crystal, space group, functional, result
intermetallic YGa2, "P6/mmm, no. 191", r2SCAN, plasma energy (a) 5.0 eV; plasma energy (c) 4.2 eV
scandium platinum silicide ScPt5Si, "P4/mmm, no. 123", PBEsol + SOC, plasma energy 4.0 eV; root mean square Fermi speed 0.47 ×10⁶ m/s; states of both spins at Fermi level 0.42 per eV per atom; electron phonon coupling lambda 0.19; transport electron phonon coupling 0.20; phonon energy below which half of the transport coupling lies 13 meV
intermetallic HfMo2, "Fd-3m, no. 227", PBEsol + SOC, plasma energy 5.1 eV; root mean square Fermi speed 0.59 ×10⁶ m/s; coupling weighted logarithmic mean phonon energy 18 meV; coupling weighted root mean square phonon energy 21 meV; lambda times mean square phonon energy 120 meV²; phonon energy below which half of lambda lies 22 meV
intermetallic Rh2Al5, "P6_3/mmc, no. 194", r2SCAN, plasma energy (a) 2.7 eV; plasma energy (c) 2.1 eV
intermetallic Pt3Sn4, "R-3m, no. 166", r2SCAN, plasma energy 6.1 eV; root mean square Fermi speed 0.99 ×10⁶ m/s; states of both spins at Fermi level 0.31 per eV per atom; electron phonon coupling lambda 0.44; transport electron phonon coupling 0.42; phonon energy below which half of the transport coupling lies 8.0 meV
C49 ZrSi2, -, r2SCAN, plasma energy 3.7 eV; root mean square Fermi speed 0.66 ×10⁶ m/s; coupling weighted logarithmic mean phonon energy 28 meV; coupling weighted root mean square phonon energy 32 meV; lambda times mean square phonon energy 230 meV²; phonon energy below which half of lambda lies 30 meV
samarium copper antimonide SmCuSb2, "P4/nmm, no. 129", r2SCAN, plasma energy 5.1 eV; root mean square Fermi speed 0.86 ×10⁶ m/s; states of both spins at Fermi level 0.31 per eV per atom; electron phonon coupling lambda 0.40; transport electron phonon coupling 0.48; phonon energy below which half of the transport coupling lies 13 meV
TiGeSi, "C2/c, no. 15", r2SCAN, plasma energy 5.2 eV; root mean square Fermi speed 0.65 ×10⁶ m/s; states of both spins at Fermi level 0.36 per eV per atom; electron phonon coupling lambda 0.32; transport electron phonon coupling 0.33; phonon energy below which half of the transport coupling lies 27 meV